Calculated properties

According to r2SCAN meta-GGA, CrB-type ZrAl(130) (space group Cmcm, orthorhombic) has a surface energy of 1.90 J/m2.
At the r2SCAN meta-GGA level, the (40-1) surface of Zn2TeS (space group Cm) (remark: may be polar) shows a surface energy of 0.45 J/m2.
At the r2SCAN meta-GGA level, barium titanium oxide(100) (space group C222₁, orthorhombic) shows a surface energy of 0.89 J/m2.
At the r2SCAN meta-GGA level, Fe₆Sn₂B(112̄0) (space group P6̄2m, hexagonal) shows a surface energy of 1.20 J/m2.
According to r2SCAN meta-GGA, the (20-1) surface of Hf5NbC5 (space group C2/m) has a surface energy of 1.97 J/m2.
According to DFT (PBEsol), HfIn(001) (space group Cmcm, orthorhombic) has a surface energy of 1.37 J/m2.
According to r2SCAN+D4, LiC₃₂O₄N₂H₃₃(110) (space group P1, triclinic) has a surface energy of 0.10 J/m2.
At the r2SCAN+rVV10 level, the (001) surface of LiCa3AlAs2Se2 (space group P2/m) shows a surface energy of 0.84 J/m2.